DFT results

Crystal & Symmetry & System & Method & Result \\
\hline
tetragonal MgPbO2 & P4mm & - & rev-vdW-DF2 & lattice constant a 3.996 Å; lattice constant c 13.50 Å; density 6.088 g/cm³; mean distance to the nearest neighbour 2.146 Å; mean spacing of the layers 13.50 Å \\
triclinic SiO2 & P1 & - & DFT-PBE & lattice constant a 4.963 Å; lattice constant b 7.145 Å; lattice constant c 7.148 Å \\
monoclinic ordered Ge0.875Si0.125 & C2/m & Sb-on-Ge substitution (site 3 of 5), Sb doping level: 3.57% & DFT-PBEsol & lattice constant a 11.37 Å; lattice constant b 8.082 Å; lattice constant c 8.058 Å; mean distance from the doped site to its 4 nearest neighbours 2.644 Å; change in volume per atom 2.643 % \\
orthorhombic FeNiB2 & Pmn2_1 & - & DFT-PBEsol & lattice constant a 3.071 Å; lattice constant b 5.096 Å; lattice constant c 3.931 Å; density 7.351 g/cm³; mean distance to the nearest neighbour 1.959 Å; shortest distance between two atoms 1.852 Å \\
tetragonal In3PAs2 & I-4m2 & Pb-on-In substitution (next to 4 As), biaxial ε∥ = -1.5% on (001), 6.67% Pb & DFT-PBEsol & lattice constant a 4.198 Å; lattice constant c 18.49 Å; mean distance from the doped site to its 4 nearest neighbours 2.727 Å; change in volume per atom 1.333 % \\
WMo3SeTe7 & P3m1 & Bi substituting for Mo (site 3 of 3), 16.7% Bi & rVV10 & lattice constant a 3.598 Å; lattice constant c 28.72 Å; mean distance from the doped site to its 6 nearest neighbours 3.166 Å; change in volume per atom 3.683 % \\
In2SeS & P-6m2 & Si substituting for In (next to 1 In and 3 Se), under +0.8% of biaxial strain in the (0001) plane, 25% Si & PBE+D3(BJ) & lattice constant a 3.976 Å; lattice constant c 15.73 Å; mean distance from the doped site to its 4 nearest neighbours 2.485 Å; change in volume per atom -3.665 % \\
orthorhombic ordered Sn0.5Si0.5O2 & Cmmm & F-on-O substitution (next to 1 Si), +0.8% (001) epitaxial strain ({001} in tetragonal indexing), dopant fraction 1/16 & DFT-PBEsol & lattice constant a 6.329 Å; lattice constant b 6.487 Å; lattice constant c 2.977 Å; mean distance from the doped site to its nearest neighbour 1.751 Å; change in volume per atom 1.260 % \\
trigonal Zn2HgSeTe2 & P3m1 & - & DFT-PBEsol & lattice constant a 4.286 Å; lattice constant c 10.61 Å \\
orthorhombic ordered Hf0.5Ti0.5Si & Pmn2_1 & Ge-on-Si substitution (next to 3 Hf, 2 Si and 4 Ti), sublattice concentration 1/16 & DFT-r2SCAN & lattice constant a 3.704 Å; lattice constant b 6.698 Å; lattice constant c 5.132 Å; mean distance from the doped site to its 9 nearest neighbours 2.662 Å; change in volume per atom 0.454 % \\
trigonal TaNb2C3 & P-3m1 & Sb-on-Nb substitution, sublattice concentration 1/8 & DFT-PBEsol & lattice constant a 3.176 Å; lattice constant c 7.711 Å; mean distance from the doped site to its 6 nearest neighbours 2.261 Å; change in volume per atom 2.112 % \\
GeSi3 & P3 & As substituting for Ge (site 3 of 3), 1 in 9 & DFT-PBE & lattice constant a 6.754 Å; lattice constant c 6.421 Å; mean distance from the doped site to its 4 nearest neighbours 2.477 Å; change in volume per atom 0.030 % \\
HfZrS3Te & P3m1 & V substituting for Hf, 1 in 4 & r²SCAN+D3(BJ) & lattice constant a 3.668 Å; lattice constant c 12.18 Å; mean distance from the doped site to its 6 nearest neighbours 2.449 Å; change in volume per atom -3.128 % \\
orthorhombic ScGaAlN3 & Imm2 & - & DFT-PBEsol & lattice constant a 3.000 Å; lattice constant b 4.338 Å; lattice constant c 8.948 Å; density 5.238 g/cm³; mean distance to the nearest neighbour 2.070 Å; shortest distance between two atoms 2.034 Å \\
Mg2SSe & Cm & - & DFT-r2SCAN & lattice constant a 15.05 Å; lattice constant b 4.119 Å; lattice constant c 9.729 Å \\
tetragonal CuCd2GaSe4 & I-42m & Zn-on-Ga substitution, sublattice concentration 1/4 & DFT-PBE & lattice constant a 5.880 Å; lattice constant c 12.01 Å; mean distance from the doped site to its 4 nearest neighbours 2.491 Å; change in volume per atom -0.335 % \\